{"compound": "As6Ga5Sb", "space_group": "Pmm2", "method": "PBEsol", "formation energy [eV/atom]": -0.1}
{"compound": "ordered NiGe0.25Si0.75", "space_group": "R3", "method": "PBE", "formation energy [eV/atom]": -0.3}
{"compound": "O6PbSnY2", "space_group": "R32", "method": "optB88-vdW", "hole mass (harmonic mean over directions) [m_e]": 2.554}
{"compound": "C2HfSi", "space_group": "P3m1", "method": "GW (G0W0@PBE)", "calculated band gap [eV]": 1.3}
{"compound": "MgPbC2N4", "space_group": "C2/m", "method": "PET-OMAD-S (machine-learned potential)", "lowest optical phonon at the zone centre (negative if imaginary) [cm⁻¹]": 89.54}
{"compound": "vanadium dioxide", "space_group": "Fm-3m", "method": "PBE", "remark": "doubtful", "energy relative to the I4/m structure [meV/atom]": 275.9}
{"compound": "ordered Ge0.625Si0.375", "space_group": "P3m1", "system": "-3.6% strain along [0001], no Poisson relaxation", "method": "PET-OMat-S (machine-learned potential)", "energy relative to the unstrained cell [meV/atom]": 14.87, "uniaxial stress, positive in tension [GPa]": -5.986}
{"compound": "ordered NaTa0.5Nb0.5O3", "space_group": "P4/mmm", "method": "LDA", "remark": "doubtful", "hole mass (harmonic mean over directions) [m_e]": 1.515}